1. B2 Ba1 Bi2 O7 (space group R32): MACE-MPA-0+D3(BJ) (machine-learned potential) ΔHf -2.19 eV per atom
2. Al1 P1 S1 Zn1, slab model of the (11-20) surface, ~13 Å thick, indexed on the ordered crystal's axes, outermost P replaced by Sb: HSE E_vac − E_VBM 5.99 eV
3. Br1 Cl5 Zr2 (space group Amm2), sulfur on the bromine site (S_Br), site fraction 1/4: HSE06+D3(BJ) (remark: doubtful: it includes the strain energy of another functional's geometry) ΔE_sub 0.23 eV
4. Pt1 Ta1 (space group P4/mmm), (110) surface plane, t_film = 17.8 Å: BEEF-vdW workfunction 4.66 eV